Calculations on BuNH2 adsorbed on bare Mo(110) (coverage 0.89 × 10¹⁴ cm⁻², molecular state) with r2SCAN+rVV10 yield a shortest bond length between an N atom of the adsorbate and an Mo atom of the surface of 2.31 Å, a largest adsorption-induced change in C-N bond length of 0.022 Å, a largest change in C-C bond length on adsorption of -0.014 Å and a largest adsorption-induced change in C-H bond length of 0.014 Å.